Crystal & Symmetry & Case & Functional & Remark & Result \\
\hline
Heusler TiCo2Sn & Fm-3m & (110) surface, 6.4 Å film & DFT-PBEsol & - & near-Fermi-level density of states (DOS, window half-width ≈ 0.2 eV) 0.660 states/eV per atom; maximum site-projected spin moment 0.319 Bohr magnetons \\
CsB3H3 & Fm-3m & neutral point defect Vac_H, supercell of 28 atoms & DFT (r2SCAN) & doubtful & maximum site-projected spin moment 0.377 Bohr magnetons \\
KBrF4 & I4/mcm & point defect Se_F, 1-in-16 replacement & r2SCAN+rVV10 & - & net magnetic moment of the simulation cell (spin only) 1 Bohr magnetons; maximum site-projected spin moment 0.520 Bohr magnetons \\
Ag2Cr2O7 & P-1 & point defect Mg_Ag (5-fold site), 1-in-8 replacement & WC & - & net magnetic moment of the simulation cell (spin only) 1 Bohr magnetons; maximum site-projected spin moment 0.576 Bohr magnetons \\